Computed values

- monoclinic Ta-Pt compound TaPt5 (C2/m, #12), ε_biax = -1.5% in the (001) plane: r²SCAN unit-cell edge length a 8.854 Å, unit cell dimension b 3.839 Å, cell length c 5.708 Å, D_calc 20.86 g/cm^3, ⟨dNN⟩ 2.729 Å, shortest bond length from Pt to its first coordination sphere 2.723 Å